First-principles data

Formula & Symmetry & System & Method & Remark & Result \\
\hline
molybdenum oxide dibromide & C2/m & (100)-plane biaxial strain: +3.6% & rev-vdW-DF2 & - & volume per atom 22.4 Å³ per atom \\
TaRu3 & I4/mmm & in the TaAl3 lattice & r2SCAN meta-GGA & - & elastic stiffness constant C13 139.3 GPa; elastic stiffness constant C33 287.3 GPa; elastic stiffness constant C44 120.5 GPa; Hill-averaged Poisson ratio 0.298; polycrystalline P-wave velocity 5.217 km/s; S-wave velocity of the polycrystalline material 2.799 km/s \\
Pd3Cu2AgIn2 & R3m & - & HISS & - & calculated Eg 0.00 eV \\
SrPdNi4 & P-6m2 & - & DFT (PBEsol) & - & calculated Eg 0.00 eV \\
MgCoIrSn & F-43m & (110)-plane biaxial strain: +1.5% & DFT (PBEsol) & - & ⟨σ∥⟩ (tension positive) 3.981 GPa \\
Cs2BaF4 & I4/mmm & - & vdW-DF & doubtful & reciprocal of the direction-averaged inverse hole effective mass 6.155 m0 \\
MgHg5Se2Te4 & P3m1 & - & DFT (PBEsol) & - & formation enthalpy -0.28 eV atom⁻¹ \\
Hf3CoNi2Si3 & P3m1 & uniaxial [0001] strain of +4.5% & WC & - & DOS within ~0.2 eV of EF 0.650 states/eV per atom \\
C12Cl8N4O2 & C2/m & - & HISS & - & calculated Eg 2.26 eV \\
Ca2MgO3 & P-3m1 & - & mBEEF & - & volume per atom 12.5 Å³ per atom \\
delafossite PdCoO2 & R-3m & +1.2% shear strain between [1-100] and [0001] & MACE-MPA-0 (machine-learned potential) & - & strain-induced change in total energy 0.087 meV atom⁻¹; τ 0.215 GPa \\
CsCaSbCl6 & P312 & - & optB88-vdW & - & electron band mass 1.12 m0 \\
Hf3Zr2C4N & R3m & - & rMS-RPBEl & - & DOS within ~0.2 eV of EF 0.155 states/eV per atom \\
In4GaP4Sb & Imm2 & - & r2SCAN+rVV10 & doubtful: it includes the strain energy of another functional's geometry & formation enthalpy -0.29 eV atom⁻¹ \\
TlAgMnSnCl6 & R3 & - & WC & - & calculated Eg 1.75 eV \\
PbCd2SSe2 & Cm & - & HSE06 hybrid DFT & - & formation enthalpy -0.62 eV atom⁻¹ \\